DFT results

formula & symmetry & case & method & mean atomic volume [Å³ per atom] \\
\hline
CuAl3 & R-3m & +1.5% biaxial strain in the (11-20) plane & DFT-PBEsol & 15.2 \\
N3Ta2Zr & No. 12 & +0.75% uniaxial strain along [001] & DFT-PBE & 11.2 \\